Simulation summary

r2SCAN predicts that Au2Ga2SiO4 [P-3m1] has a magnetic moment of 0.00 Bohr magnetons per atom.